Simulation summary

1. MgAgAs-type TiPtGe, Na substituting for Ti, 1 out of 8: rSCAN (remark: doubtful: it includes the strain energy of another functional's geometry) substitutional energy 3.30 eV
2. Cu1 La1 Pd1 Y1 (No. 216), (110) facet, slab thickness = 10.0 Å: GGA-PBEsol γ_surf 0.88 J/m²
3. Cd1 Mg3 S4 (No. 215), Se substituting for S, 1 out of 16: GGA-PBEsol calculated maximum gap around the Fermi energy 2.505 eV, calculated energy gap between occupied and unoccupied states 2.505 eV
4. Ag1 Au4 Mn1 (No. 123): GGA-PBEsol (remark: not the ground state; without LO-TO splitting) highest Γ-point phonon frequency 181 cm^-1
5. CdZn2STe2 (P3m1), neutral Zn vacancy (next to 4 Te), 24-atom cell, from the pure elements: r²SCAN (remark: doubtful) formation energy 2.64 eV
6. Al2 As4 Ga5 In3 P6 (No. 5): r²SCAN+D3(BJ) (remark: doubtful: it includes the strain energy of another functional's geometry) formation enthalpy -0.45 eV atom⁻¹
7. L12 ScRh3: HSE calculated VBM–CBM gap 0.00 eV
8. Pt4 Ta3 (No. 139), (110) facet, slab thickness = 7.1 Å: r²SCAN average nearest-neighbour interatomic distance 2.651 Å, z_max − z_min of the slab's atomic positions 4.785 Å, shortest interatomic distance 2.584 Å
9. Pd5 Zn6 (No. 12), Ag substituting for Pd (site 3 of 3), 1 out of 15: HSEsol electronic density of states near the Fermi level (within about 0.4 eV) 0.249 states/eV per atom
10. La3 P2 S1 (No. 164), (11-20) facet, slab thickness = 4.2 Å: r²SCAN+SOC work function 2.26 eV
11. titanium nitride, La substituting for Ti, 1 out of 27: r²SCAN electronic density of states near the Fermi level (within about 0.4 eV) 0.396 states/eV per atom
12. Ag1 Cu3 (No. 74): r²SCAN electronic density of states near the Fermi level (within about 0.2 eV) 0.272 states/eV per atom
13. Pt7 Sr3 Zn2 (No. 12), In substituting for Zn, 1 out of 6: r²SCAN substitutional energy 0.37 eV
14. P2 Rh5 Sr1 (No. 71): optB86b-vdW (remark: doubtful: it includes the strain energy of another functional's geometry) formation enthalpy -0.68 eV atom⁻¹
15. Cu1 F6 Y1 (No. 148), neutral F vacancy, 32 atoms per supercell: r²SCAN mean outward NN displacement Δr around the defect -0.123 Å, greatest distance moved by any host atom 0.413 Å
16. Cd1 Se1 Te1 Zn1 (No. 24), neutral Se vacancy (site 1 of 2), 32 atoms per supercell: HSE calculated maximum gap around the Fermi energy 1.578 eV, calculated energy gap between occupied and unoccupied states 1.578 eV
17. Mg1 Pb7 Se8 (No. 2), neutral Cu at an interstitial site, 32-site supercell, all Δμ = 0 relative to the elemental phases: HSE (remark: doubtful: it includes the strain energy of another functional's geometry) formation energy 1.34 eV
18. Fe1 S6 Ti3 (No. 163), neutral Fe-on-Ti antisite defect (site 1 of 2), 40 atoms per supercell: r²SCAN mean outward NN displacement Δr around the defect 0.007 Å, greatest distance moved by any host atom 0.044 Å
19. chrome carbide (No. 63), Sb substituting for Cr (site 1 of 2), 1 out of 18: r²SCAN+rVV10 electronic density of states near the Fermi level (within about 0.4 eV) 0.741 states/eV per atom
20. GaAlSe3 (R3c): SevenNet-0 (machine-learned potential) polycrystalline shear modulus in the Voigt-Reuss-Hill approximation 14.01 GPa, isotropic Young's modulus in the Voigt–Reuss–Hill (VRH) scheme 39.51 GPa, elastic modulus C11 106.2 GPa, elastic modulus C12 85.17 GPa, elastic modulus C13 44.54 GPa, elastic modulus C33 102.6 GPa
21. Al3 Cu1 Ge2 Zr3 (No. 189), neutral Ge vacancy, 27 atoms per supercell: rev-vdW-DF2 electronic density of states near the Fermi level (within about 0.4 eV) 0.549 states/eV per atom
22. Al1 In1 Ni2 Pd2 Ti2 (No. 115), Li substituting for Pd, 1 out of 8: HSE electronic density of states near the Fermi level (within about 0.4 eV) 0.519 states/eV per atom
23. Mn1 Ni1 O7 V2 (No. 5): r²SCAN+rVV10 (remark: not the ground state) electron band mass 2.46 m0
24. Br6 Se1 Tl2 (No. 87), neutral Tl vacancy, 36-site supercell, all Δμ = 0 relative to the elemental phases: GGA-PBEsol formation energy 2.50 eV
25. Cd4 S5 Se1 Zn2 (No. 156), Sb substituting for Cd (site 1 of 4), 1 out of 12: HSE calculated maximum gap around the Fermi energy 1.699 eV, calculated energy gap between occupied and unoccupied states 0.000 eV, highest spin magnetic moment among all atomic sites 0.302 μB
26. O1 Sb1 Y1 Zn1 (No. 129), (100) facet, slab thickness = 4.0 Å: BEEF-vdW ionization energy 3.72 eV
27. CaYNi2As2 (P-3m1), Zr substituting for Ca, 1 in 4: r²SCAN+SOC substitutional energy 0.32 eV
28. Ag4 Ge1 Hg2 Se4 Si1 Te4 (No. 5): LDA (remark: doubtful: it includes the strain energy of another functional's geometry) formation enthalpy -0.04 eV atom⁻¹
29. Al1 Sn1 Te1 (No. 12): rVV10 polycrystalline shear modulus in the Voigt-Reuss-Hill approximation 13.44 GPa, isotropic Young's modulus in the Voigt–Reuss–Hill (VRH) scheme 34.65 GPa, νH 0.289
30. F6 Fe1 Li1 Tl2 (No. 225), neutral He at an interstitial site, 30 atoms per supercell: HSE greatest distance moved by any host atom 0.367 Å
31. Au1 Co2 Sc5 (No. 69): LDA electronic density of states near the Fermi level (within about 0.4 eV) 1.122 states/eV per atom
32. C5 Nb4 (No. 87): PET-OMat-S (machine-learned potential) B0 234 GPa